Computed values

Crystal  Space group  Case  Method  Remark  Result  observed
tetragonal CaMnSi  P4/nmm  (100) facet, 5.9 Å slab  RPBE  -  vacuum work function 2.46 eV  -
zinc-blende GaP  F-43m  (110) surface, 5.8 Å film  HSE06  -  theoretical direct band gap 1.594 eV  bulk GaP (F-43m): smallest direct gap = 2.78 eV (298 K, at zone centre)
MoSeTe  P63mc  sheet, 2 layers  HSE06@PBE  -  theoretical direct band gap 1.170 eV  -
hexagonal AsPRb₆  P6̄m2  (112̄0) facet, 9.2 Å slab  PBE  -  average distance from each atom to its closest neighbor 3.448 Å; extent of the slab's atomic coordinates along the surface normal 7.023 Å; min. internuclear distance 3.386 Å  -
tetragonal BaBiClSr  P4/mmm  (110) facet, 13.2 Å slab  r2SCAN  -  E_surf 0.25 J/m^2  -
monoclinic MoO₆W  Pm  atomically thin sheet, 2-layer stack  rVV10  doubtful  E_vac − E_CBM 8.07 eV  -
Mg2SnGeN4  Pc  -  PET-OMat-S+D3(BJ) (machine-learned potential)  -  Hill shear modulus 68.55 GPa; isotropic Young's modulus in the Voigt–Reuss–Hill (VRH) scheme 176.0 GPa; Γ-point frequency of the computational cell's topmost phonon branch 692.0 cm⁻¹; polycrystalline Poisson's ratio ν (Hill average) 0.283; longitudinal acoustic velocity (polycrystalline average) 6.902 km s⁻¹; aggregate shear-wave velocity V_S 3.794 km s⁻¹  -
BaSrHfTiO6  Pmmm  -  revPBE  -  average electron effective mass 0.64 m0  -
NaCl-type HRb  -  neutral H interstitial (Hᵢ), 32-atom host supercell  PBEsol  -  total spin moment per cell 1 Bohr magnetons; highest spin moment of any atom 0.018 Bohr magnetons  -
orthorhombic Mo₂Nb  Fmmm  -  PET-OMAD-S (machine-learned potential)  -  Hill shear modulus 75.46 GPa; isotropic Young's modulus in the Voigt–Reuss–Hill (VRH) scheme 203.3 GPa; polycrystalline Poisson's ratio ν (Hill average) 0.347; longitudinal acoustic velocity (polycrystalline average) 5.718 km s⁻¹; aggregate shear-wave velocity V_S 2.766 km s⁻¹; Debye characteristic temperature from elastic data 367.4 K  -
trigonal Ge₂Si₃Sn  P3m1  neutral Sn vacancy (V_Sn), 24-atom host supercell  r2SCAN  -  DOS within ~0.4 eV of E_F 0.253 states/eV per atom  -
hexagonal NbS₂Se₂W  P6̄m2  P atom occupying a S lattice site (P_S), dopant: P, 25%  PBE+D3(BJ)  -  DOS within ~0.4 eV of E_F 0.377 states/eV per atom  -
monoclinic CaCH₂O₃Cl  C2/m  neutral antisite Cl on the Ca sublattice (Cl_Ca), 32-site supercell, all Δμ = 0 relative to the elemental phases  PBE+D3  doubtful: it includes the strain energy of another functional's geometry  formation energy E_f 10.55 eV  -
orthorhombic BN  Fmm2  atomically thin sheet, 1-layer  LDA  -  E_vac − E_VBM 6.06 eV  -
cubic AlCuIn  F4̄3m  (110) facet, 10.8 Å slab  PET-OMAD-S (machine-learned potential)  -  E_surf 1.03 J/m^2  -
monoclinic S₂Se₄Sn₃  C2/m  -  PBE  -  average electron effective mass 0.30 m0  -
monoclinic Na₂O₃Zn₂  P2₁/c  neutral Zn vacancy (V_Zn), 28-atom host supercell  PBEsol  -  total spin moment per cell 1.945 Bohr magnetons; highest spin moment of any atom 0.226 Bohr magnetons  -
β-Ga₂O₃  -  (100) facet, 11.9 Å slab  PBEsol  -  E_vac − E_VBM 7.07 eV  -
InP  -  (110)-oriented film, t ≈ 12 Å, outermost P atoms replaced with N  LDA  -  E_vac − E_VBM 4.85 eV  -
InAlN2  Pna21  (100) surface, 8.6 Å film  PBE  -  E_vac − E_VBM 5.26 eV  -
tetragonal C₂HfTi  P4/mmm  (110) facet, 4.5 Å slab  r2SCAN  doubtful  vacuum work function 3.37 eV  -
bcc W  -  (111) facet, 6.4 Å slab  PBEsol  -  DOS within ~0.2 eV of E_F 0.923 states/eV per atom  -
hexagonal Mo₃Te₈W  P6̄m2  neutral Te vacancy (V_Te) (site 2 of 4), 36-site supercell, all Δμ = 0 relative to the elemental phases  rVV10  -  formation energy E_f 2.09 eV  -
rhombohedral BiSbTe₃  R3m  atomically thin sheet, 3-layer stack  HSE06@PBE  -  theoretical energy band gap 0.56 eV  -
SnSi2Ge3  P3m1  -  MACE-MPA-0 (machine-learned potential)  -  lowest ω_opt(Γ) (< 0 if imaginary) 55.93 cm⁻¹  -
monoclinic Co₆Pd  C2/m  (100) facet, 11.7 Å slab  PBEsol  -  vacuum work function 4.44 eV  -
Hg3Zn3S5Se  P3m1  Ga substituting for Zn (site 3 of 3), 1 in 9  SevenNet-l3i5 (machine-learned potential)  -  substitutional energy 0.39 eV  -
tetragonal Cd₂SeTe  P4̄m2  -  Stillinger-Weber (force field)  -  atomic volume 30.7 Å3/atom  -
orthorhombic MoSe₄W  Pmma  atomically thin sheet, 2-layer stack  optB88-vdW  -  E_vac − E_VBM 5.18 eV  -
β-Sn  I41/amd  -  PBEsol  -  DOS within ~0.4 eV of E_F 0.480 states/eV per atom  -
tetragonal Ga₂N₅Sc₃  I4/mmm  (110) facet, 4.4 Å slab  LDA  -  theoretical energy band gap 0.48 eV  -
tetragonal AlF₅K₂  P4/mmm  Si atom occupying an Al lattice site (Si_Al), 1/4 substitution  PBEsol  -  lattice parameter along the a axis 6.032 Å; lattice parameter c 3.741 Å; mean distance between the dopant and its 6 nearest neighbours 1.723 Å; relative change in volume per atom 5.319 %  -